We ran SCAN on a neutral N vacancy in orthorhombic Al4NP2As (space group Pmm2, No. 25) (supercell size: 32 atoms) and found that its net spin moment of the cell is 1 μB and its largest spin moment on one atom is 0.049 μB.